DFT results

hcp Sc (P63/mmc), (10-10) surface, 5.7 Å film; DFT (PBE); calculated Eg 0.00 eV; vs measured: bulk Sc (P63/mmc): band gap = 0 eV (a metal, no gap)
MgZnSe2 (P-4m2); HSE06@PBE; calculated Eg 2.82 eV
Ga2AlSb3 (P3m1), (11-20) surface, 6.6 Å film; DFT (PBE) (remark: doubtful: the gap is so narrow that the bands may be crossed or inverted); calculated Eg 0.10 eV
TaMn2Al(110) (Fm-3m), 6.3 Å thin film; DFT (PBEsol); calculated Eg 0.00 eV
chalcopyrite CuGaSe2 (I-42d), (110) surface, 6.0 Å film; DFT (PBE); calculated Eg 0.77 eV; vs measured: bulk CuGaSe2 (I-42d): band gap = 1.68 eV (bulk)
BiAsSe2Te (R3m), sheet, 1 layer; HSE06@PBE; calculated Eg 1.51 eV
RhPt(110) (P4/mmm), 9.6 Å thin film; DFT (PBEsol); calculated Eg 0.00 eV
ZnCdGeSiO6 (R3); GW (G0W0@PBE); calculated Eg 3.83 eV